Simulation summary

A surface Ge atom (bonded to 3 Ge, and to N of the adsorbate; 0.5 Å below the adsorbate-free surface's top heavy atom; one of 3 alike) beside the adsorbed product of the step Sn(NMe2)4 → Sn(NMe2)3* + NMe2* on bare Ge(100), with buckled dimers (p(2×2)) (coverage 0.78 per nm²) was studied in r²SCAN+rVV10 (remark: the product may have lower forms), where its shortest bond length Ge-Ge equals 2.46 Å, its longest bond length Ge-Ge equals 2.52 Å and its bond length Ge-N (to the adsorbate) equals 2.04 Å.